DFT results

HSE06 run on Ti3NbN2 (space group Imma) finished: calculated band gap = 0.0 eV
r²SCAN run on Pb2MgZnTe4 (space group #6) finished: calculated band gap = 1.2 eV
r2SCAN0 run on In3Al2BP6 (space group #156) finished: calculated band gap = 1.4 eV
HSE12 run on C10H6S2 (space group #2), at 0.5 GPa finished: calculated band gap = 3.6 eV
r²SCAN run on TaAg3 (space group #225) finished: calculated band gap = 0.0 eV
AM05 run on MgZnPt6 (space group #225), -2.4% biaxial strain in the (111) plane finished: calculated band gap = 0.0 eV
HSE06 run on BaCu3O4 (space group #65), -2.25% uniaxial strain along [100] (remark: doubtful: the result may owe much to the strain of another method's geometry) finished: calculated band gap = 2.3 eV
rev-vdW-DF2 run on NbHfPt2Te8 (space group #12) finished: calculated band gap = 0.0 eV
r²SCAN run on Ag2PbVO4 (space group #187) finished: calculated band gap = 0.0 eV
HISS run on W3Au (space group #223), +1.6% uniaxial strain along [111] finished: calculated band gap = 0.0 eV
HSE06 run on Ti4RuNiAl6 (space group Imm2) finished: calculated band gap = 0.0 eV
LDA run on Fe2ZrGa2 (space group #139) finished: calculated band gap = 0.0 eV
HSE06+D3 run on InGaO3 (space group #36), +2% biaxial strain in the (010) plane finished: calculated band gap = 3.2 eV [experiment: unstrained InGaO3 (β-Ga2O3 type, C2/m): band gap 3.3 eV (approximate)]
LDA run on kesterite-type CZTS finished: calculated band gap = 0.2 eV
HSE06 run on NiRhF6 (space group #149) finished: calculated band gap = 1.9 eV
GGA-PBEsol run on InGa5P2Sb4 (space group #156), at 4 GPa finished: calculated band gap = 0.0 eV
GGA-PBEsol run on Mo3Cr2C2N3 (space group #107) finished: calculated band gap = 0.0 eV
HSE06 run on Y2ZrIr3 (space group #123) finished: calculated band gap = 0.0 eV
N12 run on BaHSeBr (space group #186) finished: calculated band gap = 3.3 eV
vdW-DF2 run on NbPt2 (space group #71) finished: calculated band gap = 0.0 eV
PBEsol0 run on Sr2Ca2P2Se (space group #139), at 1 GPa finished: calculated band gap = 1.8 eV
HSE06 run on MnAgIn2Te4 (space group #121), +1.5% biaxial strain in the (001) plane finished: calculated band gap = 0.0 eV
DD-PBE0 run on carbon ditelluride (space group #60), +2.4% biaxial strain in the (001) plane finished: calculated band gap = 2.1 eV
M05 run on LiZn2ScO4 (space group #40) finished: calculated band gap = 5.4 eV